Calculated properties

SiI3N(C(CH3)(NCH(CH3)2))(CH(CH3)2) adsorbed on Ni/Si-terminated NiSi(010) (axes b < a < c) | rev-vdW-DF2 (remark: the surface itself rearranges; a lower, chelated state may have been missed) | ΔZPE_ads -0.03 eV | q_ads (Bader) -0.01 e | ΔΦ upon adsorption (1 adsorbate per 1.73 nm²) -0.60 eV | highest harmonic wavenumber of the adsorbate 3057 cm⁻¹
adsorbed CH3NH2 on Al-terminated NiAl(100) | rev-vdW-DF2 | ΔZPE_ads 0.08 eV | q_ads (Bader) -0.13 e | ΔΦ upon adsorption (1 adsorbate per 1.0 nm²) -0.76 eV | highest harmonic wavenumber of the adsorbate 3300 cm⁻¹